Simulation summary

When the Hf12Ti8Be2Ga5Sb9 (10-10) surface (P-62m, #189) is calculated with GGA-PBEsol, the work function φ is 4.35 eV.

We ran r²SCAN on TaV5C4 (C2/m, #12) and found that its enthalpy of formation is -0.53 eV per atom.

We ran r²SCAN on Hf19N18 (R-3, #148) and found that its enthalpy of formation is -1.84 eV per atom.

We ran r²SCAN on the (110) surface of RuGa2Al (P42/mnm) and found that its specific surface energy is 1.50 J/m^2.

When ScMo2B4P (P-6m2, #187) is calculated with r²SCAN, the calculated bandgap is 0.00 eV.

When the (100) surface of Ir2SnSb (Pmc21) is calculated with r²SCAN, the specific surface energy is 1.55 J/m^2.

When CaGa2N2 (P6_3/mmc, #194) (carriers: electrons) is calculated with HSE06 with spin-orbit coupling where it matters, over all directions, the CBM effective mass is 0.22 m_0.

When BeB2O4 (I-42d, #122) is calculated with r²SCAN, the atomic volume is 6.5 Å³/atom.

We ran Meep, on r²SCAN on W2B (I4/mcm, #140) and found that its extinction ratio of the wire grid at 365 nm is 40.3 dB and its wire-grid transmittance T at λ = 365 nm is 63 %.

When K3Na3Sc2In4O12 (C2/m) is calculated with HSEsol, the enthalpy of formation is -2.12 eV per atom.

When Na4PbGe3 (P-43n) (temperature: 300) is calculated with Boltzmann equation in PET-MAD, on a structure that the potential relaxed and DFT didn't, the phonon ⟨Γ/ω⟩ at 300 K (MLIP, BTE) is 9.31 %.

We ran r²SCAN on ZnO (P4_2/mnm, #136) and found that its crystallographic density D_x is 5.47 g/cm³, its decomposition energy ΔE_d (compound minus competing phases) is 33 meV atom⁻¹ and its cohesive energy per atom is 3.76 eV per atom. In the lab, ZnO (hexagonal, P63mc) shows a density of 5606 kg/m³ (293 K) and a cohesive energy of 724 kJ/mol, or 3.75 eV per atom (atomization energy at 0 K).